Compound	Symmetry	System	Method	Remark	Result	experimental value
In₂Zn₂Se₃S	P4/mmm, #123	-	r2SCAN+rVV10	-	near-Fermi-level density of states (DOS, window half-width ≈ 0.4 eV) 0.213 states/eV per atom	-
ordered Mg₀.₆Zn₀.₄O	-	(100)-oriented film, about 13 Å thick ({211} on the underlying cubic axes), with Cu for the outermost Zn	DFT-PBEsol	-	near-Fermi-level density of states (DOS, window half-width ≈ 0.2 eV) 0.309 states/eV per atom; spin polarization near EF -83.50 %; largest local spin magnetic moment μ_spin 0.359 μ_B	-
ZrOSe	P2₁3, #198	-	DFT-PBEsol	-	average volume per atom 16 Å3/atom	-
rock salt magnesium oxide(110) surface	-	7.5 Å film	DFT-PBE	-	mean distance to the closest neighbouring atom 2.053 angstrom; distance between the top and bottom atomic planes of the slab 5.919 angstrom; smallest interatomic separation 2.024 angstrom	-
Ge₂SbAuTe₅	P3m1, #156	-	DFT-PBE	-	average volume per atom 28 Å3/atom	-
NbAlSrBaO₆	I4/mmm, #139	-	HSE06@PBE	-	computed electronic band gap 2.5 eV	-
SnPbSeTe	R3m, #160	V_{Te}⁰, 28-atom cell	DFT-PBEsol	doubtful	net magnetic moment of the simulation cell (spin only) 0.241 μ_B; largest local spin magnetic moment μ_spin 0.008 μ_B	-
Sn₃SeTe₂(010) surface	C2/m, #12	13.1 Å film	TPSS	-	VBM depth below vacuum 4.5 eV	-
NiCoFe	I4mm, #107	-	SevenNet-0 (machine-learned potential)	doubtful: it relaxed to a cell whose proportions differ from the given one's by over 8%	G_VRH 43.00 GPa; Young's modulus (Voigt–Reuss–Hill average) 103.2 GPa; elastic constant C11 117.0 GPa; elastic constant C12 -4.01 GPa; elastic constant C13 51.65 GPa; elastic constant C33 97.83 GPa	NiCoFe (fcc, Fm-3m): shear modulus 62.1 GPa, Young's modulus 162.3 GPa (tensile test)
MgGe2O5	P-1	-	DFT-PBEsol	-	formation energy -2.1 eV atom⁻¹	-
Ca4PBiO	I4mm	neutral P interstitial, 35-atom cell	DFT-PBE	doubtful: the moment doesn't fit the electron count, so bands are partly filled on this k-mesh	net magnetic moment of the simulation cell (spin only) 0.828 μ_B; largest local spin magnetic moment μ_spin 0.077 μ_B	-
Mg₂GeHfO₆	R3, #146	V_{Mg}⁰ (site 2 of 2), 40-atom cell	DFT-r2SCAN	-	net magnetic moment of the simulation cell (spin only) 2 μ_B; largest local spin magnetic moment μ_spin 0.337 μ_B	-